Calculated properties

Ga1 I1 Te1 (P21/c, monoclinic)
functional: r²SCAN
theoretical density: 4.82 g/cm3
formation energy with respect to competing phases: -34 meV atom⁻¹
cohesive energy: 2.64 eV/atom
expt.: Ga1 I1 Te1 (phase not stated): density = 4.75 g/cm³

Hf1 S2 Si1 Ti1 (P4/nmm, tetragonal)
functional: r²SCAN
remark: the magnetic order is undecided
magnetic moment per atom: 0.00 μB per atom

Si11 Tc6 W42 (Pm, monoclinic)
functional: r²SCAN
theoretical density: 15.97 g/cm3
formation energy with respect to competing phases: 28 meV atom⁻¹
cohesive energy: 7.31 eV/atom
total DOS at the Fermi energy: 0.30 per eV per atom

Mo3 Te4 (R-3, rhombohedral), neutral Te vacancy (V_Te), Te-rich
functional: r²SCAN
formation energy: 2.26 eV

Ge2 Ir4 O3 (R-3m, rhombohedral)
functional: r²SCAN
volume: 16.3 Å³ per atom

As1 La3 Te3 (R3c, rhombohedral)
functional: r2SCAN+rVV10
volume: 30.9 Å³ per atom

Al1 Fe6 Ge1 (P4/mmm, tetragonal)
functional: r²SCAN
mean formation energy of a set of vacancies: 1.50 eV

C3 Ga1 Ta4 (P63/mmc, hexagonal), Cu in dilute solid solution
functional: r²SCAN
Cu solution energy E_sol: 0.17 eV
Cu solution enthalpy at saturation: 0.22 eV
lattice volume change per dissolved copper atom: -1.3 Å³
solution enthalpy difference (at saturation minus from the element): 0.05 eV

Au1 Ga1 O5 Y2 (P31m, trigonal)
functional: r²SCAN
theoretical density: 6.87 g/cm3
formation energy with respect to competing phases: 47 meV atom⁻¹
cohesive energy: 5.91 eV/atom

La3In2Se5 (Cmmm)
functional: rev-vdW-DF2
magnetic moment per atom: 0.00 μB per atom

KAcTe2 (Fd-3m), neutral Te vacancy, Te-rich
functional: r2SCAN+rVV10
formation energy: 4.44 eV

Ga2 Ir1 Ti2 (I4/mmm, tetragonal)
functional: r²SCAN
formation energy from the elements: -0.50 eV/atom